compound; symmetry; case; theory; remark; result
Mo2Sb3; C2/m; -; r²SCAN+SOC; -; near-Fermi-level density of states (DOS, window half-width ≈ 0.2 eV) 0.394 states/eV per atom
tetragonal AgSn; I4/m, #87; (101) surface plane, t_film = 8.9 Å; LDA; -; E_vac − E_F 4.40 eV
TiTaW2; P4mm; neutral W-on-Ti antisite, 32-atom cell; r2SCAN; -; "mean outward NN displacement Δr around the defect -0.007 angstrom; largest displacement of a host atom 0.038 angstrom"
tetragonal WCo2Pt; I-4m2, #119; -; EAM (force field); -; "elastic stiffness c11 178.2 GPa; elastic stiffness c12 247.0 GPa; elastic stiffness c13 212.2 GPa; elastic stiffness c33 318.0 GPa; elastic stiffness c44 94.78 GPa"
monoclinic ordered Zr0.75Ti0.25Se3; Cm, #8; -; r²SCAN+D3(BJ); -; E_form -1.17 eV/atom
L12 Fe3Ni; -; (111) surface plane, t_film = 8.0 Å; PBEsol; -; net magnetization 2.09 Bohr magnetons per atom
monoclinic Y3LuSc4In2N10; C2, #5; -; HSE06; -; E_form -1.52 eV/atom
cubic ordered SrTe0.25S0.75; Pm-3m, #221; -; PBEsol; -; "average ε_∞ 5.253; long-wavelength index of refraction (isotropic average) 2.292; birefringence Δn (n_e − n_o) 0.000"
hexagonal Y3MnAlS7; P6_3, #173; substitutional phosphorus impurity at the sulfur site (P_S) (site 3 of 3), 1 out of 14; PBEsol+DMFT; not the ground state; "largest lasting magnetic moment of any d shell in the paramagnetic regime 4.494 μB; max. instantaneous d moment 4.554 μB"
orthorhombic LaInOSe2; Aem2, #39; substitutional lutetium impurity at the lanthanum site (Lu_La), 1 out of 8; r²SCAN+D3(BJ); -; substitutional energy 0.62 eV
tetragonal Y3RuAu2; P4/mmm, #123; neutral gold vacancy (V_Au), 24-site supercell; PBEsol; -; near-Fermi-level density of states (DOS, window half-width ≈ 0.4 eV) 0.643 states/eV per atom
monoclinic Y6AsSe5; C2/m, #12; neutral oxygen at an interstitial site (O_i), 36-site supercell; r2SCAN; -; largest displacement of a host atom 0.346 angstrom